{"compound": "beta-N4Si3", "system": "nearest-neighbor C_{Si}–O_{N} pair", "method": "PBE0", "remark": "the host may rearrange around O_N(0)", "binding energy (positive if they attract) (C_Si(0) + O_N(0) → C_Si–O_N(0)) [eV]": 2.68}
{"compound": "O9SnV3", "space_group": "#9", "method": "r2SCAN+U", "formation energy [eV/atom]": -2.22}
{"compound": "BaC4Mg3O12", "space_group": "#155", "system": "N_{O} center, 9e site, x = 0.59, y = 0, z = 0.5, in the growth limit that most favours the defect", "method": "r2SCAN with HSE06 band edges", "formation energy with Fermi level in mid gap [eV]": 2.02}
{"compound": "Sn2TeS3", "space_group": "C2/m", "system": "Sn vacancy, site 4i at 0.25 0 0.5", "method": "r2SCAN+rVV10 with HSE06 band edges", "transition level above valence band (+2/+1) [eV]": 0.60, "transition level below conduction band (+2/+1) [eV]": 0.46, "transition level above valence band (+1/0) [eV]": 0.95, "transition level below conduction band (+1/0) [eV]": 0.10}
{"compound": "delafossite AlCuO2", "space_group": "#166", "method": "DFT-r2SCAN", "energy above hull [meV/atom]": 0.0, "cohesive energy [eV/atom]": 5.58, "density [g/cm³]": 5.14, "experiment": "density 5.104 g/cm³ (rhombohedral, X-ray)"}
{"compound": "La2Co2Ga2C", "space_group": "C2/m", "system": "(20-1) surface, ending in Ga over Co", "method": "DFT-r2SCAN", "tensile surface stress averaged over directions [N/m]": 1.1}
{"compound": "Ga2O3", "system": "F migration by the interstitial mechanism, β-phase, charge -1", "method": "RPA+ on r2SCAN's orbitals", "remark": "this method missed its lab check", "migration barrier (along [0 1 0]) [eV]": 0.58}
{"compound": "GdPtP", "space_group": "P-6m2", "system": "(10-11) surface, ending in P over Gd", "method": "DFT-r2SCAN", "work function [eV]": 3.89}